Computed values

SnPtS2Se2 (space group P3m1), neutral platinum vacancy (V_Pt), 24-atom supercell, elemental reference states
functional: PW91
remark: doubtful: it includes the strain energy of another functional's geometry
formation enthalpy: 3.3 eV

ordered LiCl0.75Br0.25 (space group C2/m), neutral lithium vacancy (V_Li) (next to 1 Br and 5 Cl), biaxially strained by +3% in the (001) plane ({311} in cubic notation), cell of 32 atoms, elemental reference states
functional: DFT-PBEsol
formation enthalpy: 4.4 eV

Bi2GeO5 (space group Cmc21), neutral O vacancy (1-fold site), 32-atom cell, from the pure elements
functional: SevenNet-l3i5 (machine-learned potential)
formation enthalpy: 2.8 eV

Hf2TiVO8 (space group P1), neutral O vacancy (next to 2 Hf and 1 V), 36-atom cell, from the pure elements
functional: DFT-r2SCAN
remark: doubtful
formation enthalpy: 5.8 eV

Ga2Al2P3As (space group Pmm2), neutral aluminum vacancy (V_Al), 32-atom supercell, elemental reference states
functional: DFT-PBE
formation enthalpy: 4.6 eV

MgZnSn2O6 (space group R3), neutral O vacancy (site 1 of 2), 40-atom cell, from the pure elements
functional: DFT-PBEsol
formation enthalpy: 4.0 eV

Ga7P4As2Sb (space group P1), neutral gallium vacancy (V_Ga) (next to 1 As, 1 P and 2 Sb), 28-atom supercell, elemental reference states
functional: PBEsol+D3(BJ)
remark: doubtful: it includes the strain energy of another functional's geometry
formation enthalpy: 2.3 eV

ordered Si0.5Sn0.375Ge0.125 (space group P-43m), neutral interstitial tin (Sn_i), 32-atom supercell, elemental reference states
functional: DFT-PBEsol
formation enthalpy: 2.9 eV

rock-salt ZrN (space group Fm-3m), neutral Zr vacancy, 32-atom cell, N-rich
functional: AM05
remark: doubtful: it includes the strain energy of another functional's geometry
formation enthalpy: 0.0 eV

Ti6CN5 (space group P-1), neutral nitrogen vacancy (V_N) (site 3 of 3), 24-atom supercell, elemental reference states
functional: DFT-PBEsol
formation enthalpy: 3.0 eV

ordered W0.75Mo0.25S2 (space group Pmm2), neutral lithium interstitial defect (Li_i), 24-atom supercell, elemental reference states
functional: SevenNet-l3i5+D3(BJ) (machine-learned potential)
formation enthalpy: -1.6 eV

YGaAl4N6 (space group Cm), neutral N interstitial, 36-atom cell, from the pure elements
functional: DFT-PBE
remark: doubtful: it includes the strain energy of another functional's geometry
formation enthalpy: 3.4 eV